[r²SCAN] ZrMoC2 (R-3m, rhombohedral): Zr 4d orbital occupancy per atom = 2.8, Mo 4d orbital occupancy per atom = 4.8, C 2p orbital occupancy per atom = 3.3, occupied C 2p band centre relative to E_F = -4.18 eV
[r²SCAN] CeNi2Al3 (P6/mmm, hexagonal): Al 3p orbital occupancy per atom = 2.3, occupied Al 3p band centre relative to E_F = -3.19 eV
[r²SCAN] Sc3Cu8Zn (R3m): Sc 3d orbital occupancy per atom = 2.0, occupied Sc 3d band centre relative to E_F = -2.16 eV, Cu 3d orbital occupancy per atom = 9.7, occupied Cu 3d band centre relative to E_F = -3.35 eV, Zn 3d orbital occupancy per atom = 10, occupied Zn 3d band centre relative to E_F = -7.41 eV
[r²SCAN] Na3Ba2B6O12F (P6_3/m, hexagonal): F 2p orbital occupancy per atom = 5.8, occupied F 2p band center relative to the valence band maximum = -2.19 eV
[r²SCAN] Pd6Cu2Sn (C2/m): Sn 5p orbital occupancy per atom = 2.6, occupied Sn 5p band centre relative to E_F = -4.35 eV
[r²SCAN] RaGd2PtO5 (P4/mbm, tetragonal): O 2p orbital occupancy per atom = 5.0, occupied O 2p band center relative to the valence band maximum = -2.90 eV
[r²SCAN] Zr3Ru4Sn (R-3m, rhombohedral): Zr 4d orbital occupancy per atom = 2.9, occupied Zr 4d band center relative to the valence band maximum = -3.01 eV, Ru 4d orbital occupancy per atom = 7.4, occupied Ru 4d band center relative to the valence band maximum = -2.71 eV, Sn 5s orbital occupancy per atom = 1.3, occupied Sn 5s band center relative to the valence band maximum = -8.74 eV
[r²SCAN] AuSbO4 (Cc, monoclinic): O 2p orbital occupancy per atom = 5.0, occupied O 2p band center relative to the valence band maximum = -3.57 eV
[r²SCAN+rVV10] ordered Ba0.5Ca0.5Te (I4_1/amd, tetragonal): Ba 5p orbital occupancy per atom = 6.0, occupied Ba 5p band center relative to the valence band maximum = -12.54 eV, Te 5s orbital occupancy per atom = 1.9, occupied Te 5s band center relative to the valence band maximum = -9.60 eV, Te 5p orbital occupancy per atom = 5.4, occupied Te 5p band center relative to the valence band maximum = -1.25 eV
[r²SCAN] Ca3Au4Zn2In2 (P-3m1, trigonal): In 5p orbital occupancy per atom = 2.2, occupied In 5p band centre relative to E_F = -2.93 eV
[r²SCAN+rVV10] C24H24MnN6O4 (P-1, triclinic): N 2p orbital occupancy per atom = 2.9, occupied N 2p band center relative to the valence band maximum = -5.51 eV, H 1s orbital occupancy per atom = 0.6, occupied H 1s band center relative to the valence band maximum = -6.66 eV, Mn 3d orbital occupancy per atom = 5.2, occupied Mn 3d band center relative to the valence band maximum = -1.64 eV
[r²SCAN+U] La2NiFeO6 (C2/m): La 5d orbital occupancy per atom = 1.1, occupied La 5d band centre relative to E_F = -3.64 eV, La 4f orbital occupancy per atom = 0.2, occupied La 4f band centre relative to E_F = -2.76 eV, Ni 3d orbital occupancy per atom = 8.1, occupied Ni 3d band centre relative to E_F = -3.76 eV
[r²SCAN] CaPd4Al3 (R-3m, rhombohedral): Pd 4d orbital occupancy per atom = 9.4, occupied Pd 4d band centre relative to E_F = -3.76 eV, Al 3p orbital occupancy per atom = 2.2, occupied Al 3p band centre relative to E_F = -3.66 eV
[r²SCAN] Y3IrIn5 (P-62m, hexagonal): Y 4d orbital occupancy per atom = 2.0, occupied Y 4d band centre relative to E_F = -1.94 eV, Ir 5d orbital occupancy per atom = 8.1, occupied Ir 5d band centre relative to E_F = -2.28 eV, In 5s orbital occupancy per atom = 1.0, occupied In 5s band centre relative to E_F = -6.04 eV
[r²SCAN] MgAg2Au (P4/mmm, tetragonal): Ag 4d orbital occupancy per atom = 9.9, occupied Ag 4d band centre relative to E_F = -5.09 eV, Au 5d orbital occupancy per atom = 9.8, occupied Au 5d band centre relative to E_F = -4.81 eV
[r²SCAN+rVV10] SrSb2 (P2_1/m, monoclinic): Sb 5s orbital occupancy per atom = 1.8, occupied Sb 5s band centre relative to E_F = -9.56 eV, Sb 5p orbital occupancy per atom = 3.8, occupied Sb 5p band centre relative to E_F = -2.91 eV
[r²SCAN] LiCuU2O2Se2 (P-4m2, tetragonal): O 2p orbital occupancy per atom = 4.6, occupied O 2p band center relative to the valence band maximum = -5.77 eV, Se 4p orbital occupancy per atom = 4.8, occupied Se 4p band center relative to the valence band maximum = -4.68 eV
[r²SCAN] Ca2Rh4InAs3 (P-4m2): Rh 4d orbital occupancy per atom = 8.4, occupied Rh 4d band centre relative to E_F = -2.71 eV, In 5s orbital occupancy per atom = 1.2, occupied In 5s band centre relative to E_F = -6.26 eV, In 5p orbital occupancy per atom = 2.1, As 4s orbital occupancy per atom = 1.6
[r²SCAN] CeCr6S8 (R-3): Ce 5d orbital occupancy per atom = 1.5, Ce 4f orbital occupancy per atom = 1.3, occupied Ce 4f band centre relative to E_F = -0.80 eV, Cr 3d orbital occupancy per atom = 4.9, occupied Cr 3d band centre relative to E_F = -2.60 eV, S 3p orbital occupancy per atom = 4.7
[r²SCAN+rVV10] C6H10Cl6O2 (P2_1/c, monoclinic): C 2p orbital occupancy per atom = 2.6, occupied C 2p band center relative to the valence band maximum = -5.61 eV, H 1s orbital occupancy per atom = 0.7, occupied H 1s band center relative to the valence band maximum = -5.35 eV, O 2p orbital occupancy per atom = 4.5, occupied O 2p band center relative to the valence band maximum = -3.61 eV
[r²SCAN+rVV10] C15H16O2S2 (P-1, triclinic): S 3p orbital occupancy per atom = 4.0, occupied S 3p band center relative to the valence band maximum = -2.62 eV
[r²SCAN] Nb4NiBi2 (I4/mcm, tetragonal): Bi 6p orbital occupancy per atom = 3.4, occupied Bi 6p band centre relative to E_F = -3.32 eV
[r²SCAN] Mg15Mn (P-6m2, hexagonal): Mn 3d orbital occupancy per atom = 5.6, occupied Mn 3d band centre relative to E_F = -3.57 eV
[r²SCAN] TaMn2 (Fd-3m): Ta 5d orbital occupancy per atom = 4.1, occupied Ta 5d band centre relative to E_F = -2.39 eV, Mn 3d orbital occupancy per atom = 5.8, occupied Mn 3d band centre relative to E_F = -2.39 eV